Simulation summary

H2Na2OSe (No. 6), at 12 GPa
functional: DFT (LDA)
maximum distance from H to its first-shell neighbors: 1.504 Å
volume strain ε_V: -23.66 %

AlH2ScTe2 (No. 25), at 12 GPa
functional: DFT-PBEsol
maximum distance from H to its first-shell neighbors: 1.929 Å
volume strain ε_V: -15.37 %

CdF3HMg (No. 63), +1% biaxial strain in the (001) plane
functional: DFT-PBEsol
maximum distance from H to its first-shell neighbors: 1.788 Å
ε_⊥ (normal to the (001) plane): -1.059 %

HLaO2 (No. 11), -3% biaxial strain in the (001) plane
functional: DFT-r2SCAN
maximum distance from H to its first-shell neighbors: 0.966 Å
ε_⊥ (normal to the (001) plane): 2.500 %